First-principles data

formula	space group	functional	remark	bulk/shear modulus ratio	longitudinal elastic wave velocity (vl) [km s⁻¹]	shear wave velocity [km s⁻¹]	average speed of sound [km s⁻¹]	ΘD [K]	minimum phonon thermal conductivity [W m⁻¹ K⁻¹]
Zr4AuGeC2	P-6m2, #187	DFT (r2SCAN)	metallic, and in good metals electrons carry most of the heat	2.24	5.48	2.90	3.24	377	0.96
TaNb3N	P2/m	DFT (r2SCAN)	metallic, and in good metals electrons carry most of the heat	2.31	5.89	3.08	3.45	411	1.1